Calculated properties

We ran DFT (r2SCAN) on the (101) surface plane of Y2Ru2Sn in No. 71 and found that its work function φ is 3.50 eV.

When CdS2 in Pnnm is calculated with the study of doping limits (r2SCAN+rVV10, against HSE06's band edges), the n-type pinning energy below the CBM is 0.68 eV.

When CaW4Ru45Os6 in No. 156 is calculated with DFT (r2SCAN), the bulk modulus B is 329 GPa.

We ran DFT (r2SCAN) on Ba2ZnAuScO3 in No. 129 and found that its mass density is 6.92 g/cc, its energy relative to competing phases is -4 meV per atom, its crystal binding energy relative to isolated atoms is 5.15 eV atom⁻¹ and its density of states at the Fermi level is 0.10 per eV per atom.

We ran DFT (r2SCAN) on the (0001) surface plane of TcRu3O in No. 164 and found that its surface energy is 0.04 J/m².

We ran DFT (r2SCAN) on Al16P8I13Br11 in No. 1 and found that its mass density is 3.58 g/cc, its energy relative to competing phases is 41 meV per atom and its crystal binding energy relative to isolated atoms is 3.28 eV atom⁻¹.

We ran DFT (r2SCAN) on K4Li2CaSiAs4 in I-42m and found that its volume is 26.3 Å^3/atom.

When Nb3Cu2Sn2 in P4/mmm is calculated with DFT (r2SCAN), the bulk modulus B is 109 GPa.

We ran DFT (r2SCAN) on CsPt2Cd3 in No. 191 and found that its shear modulus μ is 19 GPa and its Young's modulus (Y) is 51 GPa.

When Fe14Ni5Ge10 in No. 38 is calculated with DFT (r2SCAN) (remark: the magnetic order is undecided), the net magnetic moment μ is 0.54 μB/atom.

When Bi2ThO4Te in No. 123 is calculated with hybrid DFT (HSE06), the computed band gap is 0.24 eV.

When Zn4In2O7 in P63/mmc is calculated with DD-r2SCANH with spin-orbit coupling, the computed band gap is 3.00 eV.

We ran r2SCAN+rVV10 on AuScS2 in No. 166 and found that its formation energy is -1.38 eV atom⁻¹.

We ran hybrid DFT (HSE06) on Lu6WO12 in No. 148 and found that its computed direct band gap is 4.42 eV.

We ran DFT (r2SCAN) on Mg12AlB17O39 in No. 82 and found that its volume is 9.2 Å^3/atom.

When K2MgTe2 in Ibam is calculated with DFT (r2SCAN), the computed band gap is 2.94 eV.